1. Mo4GaTe4Se4 [F-43m], +1.5% biaxial strain in the (001) plane, other dimensions held: PET-OMat-S (machine-learned potential) elastic strain energy 4.401 meV atom⁻¹, mean in-plane stress (negative in compression) 1.839 GPa